Ga2AlP3, (010) slab, slab thickness ca. 12 Å, Miller indices {110} in the underlying cubic lattice, Sb substitution at the outermost P positions by HSE06@PBE => calculated band gap 0.75 eV
Sb4As3Br3 (P-1), neutral Br-on-As antisite defect (3-fold site), 40 atoms per supercell by PBE+D3(BJ) => average displacement of first-nearest-neighbor atoms away from the defect site 0.293 Å, max. displacement of host atoms 0.357 Å